compound, space group, system, method, remark, result
Zn, R-3m, "Cd substituting for Zn (site 1 of 2), 16.7% Cd", r2SCAN, -, density of states within about 0.4 eV of the Fermi energy 0.250 states/eV per atom
HfRh2Al5, "I4/mmm, no. 139", "neutral interstitial Al (Al_{i}), 40-atom simulation cell, with respect to the elemental phases", OFR2, doubtful: it includes the strain energy of another functional's geometry, defect formation energy 1.43 eV
NaAu3TiTe4, P-43m, "neutral Na-on-Au antisite, 36-atom cell, from the pure elements", LAK, doubtful: it includes the strain energy of another functional's geometry, defect formation energy -0.77 eV
Hf2VZn, "P4/mmm, no. 123", "(110) surface plane, film thickness 16.2 Å", r2SCAN, doubtful, electron work function 4.10 eV
Co21B6Sn2, "Fm-3m, no. 225", "Cu substitutional on Co (Cu_{Co}) (12-fold site), site fraction 1/21", r2SCAN, doubtful, substitutional energy 0.12 eV
RbLi2SbSe4, "I-42m, no. 121", -, TASK, -, theoretical largest eigenvalue gap in the neighborhood of the Fermi level 2.208 eV; theoretical ε(lowest unoccupied) − ε(highest occupied) 2.208 eV
Mg4Se3S, "R3m, no. 160", -, MVS, -, theoretical VBM–CBM gap 3.96 eV
BaPbTi2O6, "Pmm2, no. 25", -, r2SCAN+rVV10, -, conduction-band effective mass 0.82 m₀
Nb4MoSi3, "C2/c, no. 15", "Cr substitutional on Mo (Cr_{Mo}), site fraction 1/4", r2SCAN, -, density of states within about 0.4 eV of the Fermi energy 0.569 states/eV per atom
low-pressure magnesium boron nitride, -, "Zn substitutional on Mg (Zn_{Mg}) (4-fold site), with 16.7% zinc", evGW@r2SCAN, -, theoretical largest eigenvalue gap in the neighborhood of the Fermi level 3.279 eV; theoretical ε(lowest unoccupied) − ε(highest occupied) 3.279 eV
dihafnium sulfide, "P63/mmc, no. 194", "(10-11) surface plane, film thickness 8.4 Å", PBEsol, -, density of states within about 0.2 eV of the Fermi energy 0.816 states/eV per atom
Ca2CoPt3Si4, "P-4m2, no. 115", "neutral Co antisite on the Si site (Co_{Si}) (site 2 of 3), 30-atom simulation cell, with respect to the elemental phases", HSE06, doubtful: it includes the strain energy of another functional's geometry, defect formation energy 0.62 eV
BaCaRuAlO6, F-43m, -, HSE06, not the ground state, B_0 185 GPa
CoIn8, "P-62m, no. 189", -, PBEsol, -, elastic stiffness c33 70.62 GPa; elastic stiffness c44 26.16 GPa; Poisson's ratio (Hill) 0.383; longitudinal wave speed c_L in a polycrystal 3.039 km/s; v_t (polycrystal) 1.322 km/s; Debye temperature derived from elastic moduli 156.8 K
Ba2MgAu4Si3, "P-4m2, no. 115", "neutral Si vacancy (V_{Si}) (4-fold site), 40-atom simulation cell", r2SCAN+SOC, -, density of states within about 0.4 eV of the Fermi energy 0.427 states/eV per atom
thorium tetrachloride, "I41/a, no. 88", "(101) surface plane, film thickness 11.5 Å", HSE06, -, theoretical VBM–CBM gap 5.57 eV